Calculated properties

## YAgF4 (space group P3)
derived from HSE06, and from the study of self-trapping (r2SCAN, with the carrier's self-interaction removed), with any spin-orbit correction results
calculated band gap (including any spin-orbit correction) minus the self-trapped hole level depth: 1.60 eV

## ScGaO3 (space group R-3)
r2SCAN results
heat of formation: -2.9 eV atom⁻¹

## lithium stannate (space group C2/c)
r2SCAN results
heat of formation: -2.1 eV atom⁻¹

## ordered BeTe0.25Se0.75 (space group R3m)
r2SCAN+rVV10 results
density ρ: 4.53 g/cm^3
energy relative to competing phases: 36 meV/atom
E_coh: 4.06 eV atom⁻¹

## CdInI3 (space group Pmma)
optB88-vdW results
heat of formation: -0.5 eV atom⁻¹

## Ba12Ga3AlTe2O24 (space group Cmmm)
r2SCAN+rVV10 results
calculated band gap E_g: 2.7 eV

## CaHgMo2O8 (space group P2_1/c)
r2SCAN+rVV10 results
calculated band gap E_g: 3.1 eV

## NaBa3TaO6 (space group R-3c)
r2SCAN results
heat of formation: -3.0 eV atom⁻¹

## Zr3O3N2 (space group Cmcm)
r2SCAN results
density ρ: 5.06 g/cm^3
energy relative to competing phases: 7 meV/atom
E_coh: 7.30 eV atom⁻¹

## Zn9O8(OH)F(100) surface (space group Pm)
band alignment in G0W0 (on r2SCAN's bands) results
E_vac − E_VBM at the G0W0 level: 9.48 eV
EA (G0W0): 6.38 eV

## Zn2SbN3 (space group Imm2)
r2SCAN+rVV10 results
compression modulus: 153 GPa

## Ba2Ru3O10 (space group C2/m)
r2SCAN results
mean atomic volume: 13 Å³ per atom